HSE06 hybrid DFT gives the CsClF(110) surface (space group I4/mmm) (9.0 Å film) a mean distance to the nearest neighbour of 2.470 Å, a distance between the film's outermost nuclei of 6.244 Å and a shortest distance between two atoms of 2.048 Å.
r2SCAN meta-GGA gives the Zr2RuGe2(100) surface (space group P4/mbm) (16.1 Å film) a mean distance to the nearest neighbour of 2.612 Å, a distance between the film's outermost nuclei of 15.38 Å and a shortest distance between two atoms of 2.498 Å.
r2SCAN meta-GGA predicts that the (10-10) surface of Y3NiIn2Ga3 (space group P-62m) (6.1 Å film) has a mean distance to the nearest neighbour of 2.722 Å, a distance between the film's outermost nuclei of 4.762 Å and a shortest distance between two atoms of 2.611 Å.
r2SCAN meta-GGA predicts that the YGa3(111) surface (space group Pm-3m) (14.6 Å film) has a mean distance to the nearest neighbour of 2.917 Å, a distance between the film's outermost nuclei of 12.51 Å and a shortest distance between two atoms of 2.788 Å.
r²SCAN+D3(BJ) predicts that a sheet of HfPtSe3Te (space group C2/m) (2 layers) has a mean distance to the nearest neighbour of 2.571 Å, a height between the outermost atoms of 9.629 Å and a mean spacing of the layers of 6.436 Å.
HSE06 hybrid DFT gives the Rb3LaCl6(010) surface (space group C2/m) (12.0 Å film) a mean distance to the nearest neighbour of 2.918 Å, a distance between the film's outermost nuclei of 11.51 Å and a shortest distance between two atoms of 2.702 Å.
r2SCAN meta-GGA predicts that the (11-20) surface of Mg6Y2Zr (space group P6/mmm) (8.9 Å film) has a mean distance to the nearest neighbour of 3.054 Å, a distance between the film's outermost nuclei of 7.828 Å and a shortest distance between two atoms of 2.946 Å.
r2SCAN meta-GGA predicts that the (0001) surface of Sr2PtSn6 (space group P-3m1) (6.0 Å film) has a mean distance to the nearest neighbour of 2.863 Å, a distance between the film's outermost nuclei of 3.565 Å and a shortest distance between two atoms of 2.704 Å.
HSE06 hybrid DFT predicts that the Mg2Pb3S4Se(11-20) surface (space group R-3m) (8.0 Å film) has a mean distance to the nearest neighbour of 2.571 Å, a distance between the film's outermost nuclei of 6.773 Å and a shortest distance between two atoms of 2.434 Å.
HSE06 hybrid DFT gives the Fr2RbLuF6(110) surface (space group Fm-3m) (6.8 Å film) a mean distance to the nearest neighbour of 2.360 Å, a distance between the film's outermost nuclei of 5.421 Å and a shortest distance between two atoms of 2.099 Å.
DFT (PBEsol) predicts that a (10-10) film of AlSiO3 (about 8 Å thick (on the ordered crystal's own axes), with Se for the outermost O) has a mean distance to the nearest neighbour of 1.837 Å, a height between the outermost atoms of 8.365 Å and a distance from a replaced site to the nearest atom of the rest of the film of 2.287 Å.
r2SCAN meta-GGA gives the HfTiNi2(11-20) surface (space group R-3m) (4.1 Å film) a mean distance to the nearest neighbour of 2.367 Å, a distance between the film's outermost nuclei of 2.388 Å and a shortest distance between two atoms of 2.346 Å.
r2SCAN meta-GGA gives the (11-20) surface of RhCu2Al3 (space group P-3m1) (8.4 Å film) a mean distance to the nearest neighbour of 2.521 Å, a distance between the film's outermost nuclei of 6.360 Å and a shortest distance between two atoms of 2.468 Å.
r²SCAN+D3(BJ) gives a sheet of CdSn5O6 (space group Pm) (1 layer) a mean distance to the nearest neighbour of 2.162 Å, a height between the outermost atoms of 2.379 Å, a lattice constant a of 4.132 Å and a lattice constant b of 10.64 Å.
r2SCAN meta-GGA predicts that the Mg4Zn3(0001) surface (space group P63/m) (9.2 Å film) has a mean distance to the nearest neighbour of 2.722 Å, a distance between the film's outermost nuclei of 7.603 Å and a shortest distance between two atoms of 2.625 Å.
r2SCAN meta-GGA gives the (110) surface of Zr2ZnIn (space group Pmmm) (9.9 Å film) a mean distance to the nearest neighbour of 2.963 Å, a distance between the film's outermost nuclei of 7.935 Å and a shortest distance between two atoms of 2.936 Å.
HSE06 hybrid DFT predicts that the SrCa4O5(010) surface (space group C2/m) (6.8 Å film) has a mean distance to the nearest neighbour of 2.240 Å, a distance between the film's outermost nuclei of 5.330 Å and a shortest distance between two atoms of 2.205 Å.
r2SCAN meta-GGA gives the RuNbO4(110) surface (space group I41md) (7.2 Å film) a mean distance to the nearest neighbour of 1.909 Å, a distance between the film's outermost nuclei of 6.861 Å and a shortest distance between two atoms of 1.835 Å.
r2SCAN meta-GGA predicts that the ScZrCoSi2(010) surface (space group C2/m) (7.7 Å film) has a mean distance to the nearest neighbour of 2.414 Å, a distance between the film's outermost nuclei of 6.461 Å and a shortest distance between two atoms of 2.152 Å.
DFT (PBEsol) predicts that NaLiTeF6 (space group P312) (remark: doubtful) has a mean distance to the nearest neighbour of 2.116 Å and a lattice constant a of 5.575 Å.
HSE06 hybrid DFT gives the BaCaO2(010) surface (space group Pnma) (7.3 Å film) a mean distance to the nearest neighbour of 2.306 Å, a distance between the film's outermost nuclei of 5.613 Å and a shortest distance between two atoms of 2.199 Å.
r2SCAN meta-GGA predicts that the La2PtPd2(001) surface (space group Immm) (12.1 Å film) has a mean distance to the nearest neighbour of 2.870 Å, a distance between the film's outermost nuclei of 11.19 Å and a shortest distance between two atoms of 2.744 Å.
DFT (PBEsol) predicts that a (100) film of PdAuSn6Sb2 (about 12 Å thick (on the ordered crystal's own axes), with In for the outermost Sn) (remark: doubtful: the cells may differ in a second way, such as a distortion that only some of them made, so their differences needn't come from the stated change) has a mean distance to the nearest neighbour of 2.782 Å, a height between the outermost atoms of 8.947 Å and a distance from a replaced site to the nearest atom of the rest of the film of 2.861 Å.
r2SCAN meta-GGA predicts that a (010) slab of TiSiO4 (titanium orthosilicate) (space group Cmmm) (6.3 Å film) has a mean distance to the nearest neighbour of 1.778 Å, a distance between the film's outermost nuclei of 5.686 Å and a shortest distance between two atoms of 1.680 Å.
r2SCAN meta-GGA predicts that the YNi2Cu(11-20) surface (space group R-3m) (6.1 Å film) has a mean distance to the nearest neighbour of 2.438 Å, a distance between the film's outermost nuclei of 4.075 Å and a shortest distance between two atoms of 2.334 Å.
DFT (PBEsol) gives the CoCu2Al(11-20) surface (space group R3m) (5.2 Å film) a mean distance to the nearest neighbour of 2.387 Å, a distance between the film's outermost nuclei of 4.288 Å and a shortest distance between two atoms of 2.335 Å.
r2SCAN meta-GGA gives the (110) surface of AgSnSb (space group F-43m) (9.5 Å film) a mean distance to the nearest neighbour of 2.830 Å, a distance between the film's outermost nuclei of 7.506 Å and a shortest distance between two atoms of 2.795 Å.
HSE06+D3 predicts that a sheet of Hf2PtSe3Te3 (space group Cm) (2 layers) has a mean distance to the nearest neighbour of 2.631 Å, a height between the outermost atoms of 10.10 Å and a mean spacing of the layers of 6.458 Å.
r2SCAN meta-GGA predicts that the ZrPd2Ag(110) surface (space group P4/mmm) (9.7 Å film) has a mean distance to the nearest neighbour of 2.720 Å, a distance between the film's outermost nuclei of 7.632 Å and a shortest distance between two atoms of 2.665 Å.
HSE06 hybrid DFT predicts that the (001) surface of Na4UO5 (space group I4/m) (6.9 Å film) has a mean distance to the nearest neighbour of 2.144 Å, a distance between the film's outermost nuclei of 4.751 Å and a shortest distance between two atoms of 1.962 Å.
HSE06+D3 predicts that a sheet of Zr2Se3Te (space group C2/m) (1 layer) has a mean distance to the nearest neighbour of 2.708 Å, a height between the outermost atoms of 3.797 Å, a lattice constant a of 3.842 Å and a lattice constant b of 13.25 Å.
r2SCAN meta-GGA predicts that the (11-20) surface of La4InGa3 (space group R-3m) (10.6 Å film) has a mean distance to the nearest neighbour of 3.197 Å and a shortest distance between two atoms of 3.114 Å.